Computed values

Q: What does r2SCAN on r2SCAN+rVV10 geometries give for a surface W atom (bonded to 10 W, and to Hf of the adsorbate; level with the adsorbate-free surface's top heavy atom; one of 2 alike) beside intact adsorbed HfCp(NMe2)3 on bare W(110) (coverage 0.88 per nm²) (remark: partly dissociated, with a bond stretched by over 18%)?
A: The W Bader charge (ground state) is -0.23 e and the Bader charge of W with the core hole (hole charge included) is -0.83 e.